formula; symmetry; functional; remark; ΔH_mix relative to MnSb (P63/mmc) and MnAs (P63/mmc) [meV atom⁻¹]
As1 Mn2 Sb1; P-6m2; DFT (PBE); doubtful: the cell and its end members may not have kept one structure; 34.15